Simulation summary

formula & theory & remark & result \\
\hline
P-6m2 MoP(10-11) on Pmn21 Cu2CdSiSe4(110) & r²SCAN+rVV10 with HSE06 band edges & this method failed a lab check: a barrier's change between two metals on one substrate & n-type barrier height 0.28 eV; p-type barrier height 1.30 eV \\
amorphous HfO$_2$/LuNi interface & r2SCAN & a learned potential made the glass & separated-electrode WF 3.129 eV; W$_{sep}$ (unrelaxed) 3.548 J/m^2 \\
cubic CuBr(100) deposited on tetragonal ZnSnP$_2$(100), fit 2 & r²SCAN+rVV10 with HSE06 band edges & not checked against measurements & E$_v$(CuBr) - E$_v$(ZnSnP$_2$) 0.09 eV; E$_c$(CuBr) - E$_c$(ZnSnP$_2$) 0.56 eV \\
amorphous GaScO$_3$/4H-SiC interface & dielectric-dependent PBE0 & a learned potential made the glass & computed insulator band gap 5.433 eV \\
F-43m ZnTe(110) on P-3m1 BaMg2Bi2(0001) & r²SCAN+rVV10 with HSE06 band edges & - & E$_v$(ZnTe) - E$_v$(BaMg$_2$Bi$_2$) -0.94 eV; E$_c$(ZnTe) - E$_c$(BaMg$_2$Bi$_2$) 0.53 eV \\
F-43m SiC(110) on P63/mmc BaAgSb(11-20) & r²SCAN+rVV10 & - & separation work 1.34 J/m^2; shortest nearest-neighbour distance across the interface 2.19 angstrom; potential step due to the interface dipole 1.95 eV \\
interface of BaZrO$_3$ with SrTi$_{0.5}$Zr$_{0.5}$O$_3$ (substrate: PbHfO$_3$(001)) & a dielectric-dependent hybrid + spin-orbit coupling & this method failed a lab check: barrier for electrons & E$_c$(SrTi0.5Zr0.5O3) - E$_c$(BaZrO3) -0.629 eV \\
amorphous Sr$_{0.8}$Y$_{0.2}$O$_{1.1}$/GaN interface & r²SCAN with hybrid band edges & a learned potential made the glass; this method failed a lab check: barrier for electrons & E$_c$(Sr$_{0.8}$Y$_{0.2}$O$_{1.1}$) - E$_c$(GaN) 1.121 eV \\
cubic SrPd$_2$(100) grown on tetragonal MnGa(001) & r²SCAN+rVV10 & - & separation work 3.16 J/m^2; shortest nearest-neighbour distance across the interface 2.61 angstrom \\
cubic MgAl$_2$O$_4$(111) deposited on columbite-type MgNb$_2$O$_6$(100) & r²SCAN+rVV10 with HSE06 band edges & - & E$_v$(MgAl$_2$O$_4$) - E$_v$(MgNb$_2$O$_6$) 1.67 eV; E$_c$(MgAl$_2$O$_4$) - E$_c$(MgNb$_2$O$_6$) 3.76 eV \\
R-3m TlBiS2(01-12) on I4mm Pb2ZrTiO6(110) [perovskite (100)] & r²SCAN+rVV10 with HSE06 band edges & - & E$_v$(TlBiS$_2$) - E$_v$(Pb$_2$ZrTiO$_6$) 1.38 eV \\
tetragonal HgCdTe$_2$(100) [zincblende (110)] deposited on chalcopyrite-type ZnSnSb$_2$(110), fit 2 & r²SCAN+rVV10 with HSE06 band edges & not checked against measurements & E$_v$(HgCdTe$_2$) - E$_v$(ZnSnSb$_2$) -0.51 eV; E$_c$(HgCdTe$_2$) - E$_c$(ZnSnSb$_2$) -0.44 eV \\